With r2SCAN meta-GGA, we obtain for VRu2P [Cmcm] a quadrupole coupling size (Ru) of 52.2 MHz, a highest NQR line (Ru) of 15.1 MHz, a field gradient Vzz (P) of -4.03 ×10²¹ V/m² and a field gradient's asymmetry (P) of 0.96.
Calculations on CeIn2GaBr6 [P21/c] with r²SCAN+U yield a quadrupole coupling size (Ga) of 3.51 MHz and a highest NQR line (Ga) of 1.80 MHz.
Calculations on NaBiCr₂O₈ [I4̄m2, no. 119] with r2SCAN meta-GGA yield a quadrupole coupling size (Bi) of 49.3 MHz and a highest NQR line (Bi) of 8.21 MHz.
With r²SCAN+U, we obtain for CaLa₂MnO₆ [R3̄, no. 148] a quadrupole coupling size (La) of 69.2 MHz, a highest NQR line (La) of 14.8 MHz, a field gradient Vzz (Mn) of 0.192 ×10²¹ V/m², a field gradient's asymmetry (Mn) of 0.06, a quadrupole coupling size (Mn) of 1.53 MHz and a highest NQR line (Mn) of 0.458 MHz.
Calculations on MnCr₂IrO₈ [Cmmm, no. 65] with r²SCAN+U yield a quadrupole coupling size (Cr) of 15.5 MHz and a highest NQR line (Cr) of 7.83 MHz.
Calculations on Pr(SO₄)Cl [P2₁/c, no. 14] with r2SCAN meta-GGA yield a quadrupole coupling size (Cl) of 7.79 MHz and a highest NQR line (Cl) of 4.09 MHz.
With r2SCAN meta-GGA, we obtain for LaCo2Al5 [Immm] a quadrupole coupling size (Co) of 11.7 MHz and a highest NQR line (Co) of 2.46 MHz.
With r²SCAN+rVV10, we obtain for Cs₂HfCl₈ [C2/m, no. 12] a quadrupole coupling size (Hf) of 1157 MHz and a highest NQR line (Hf) of 248 MHz.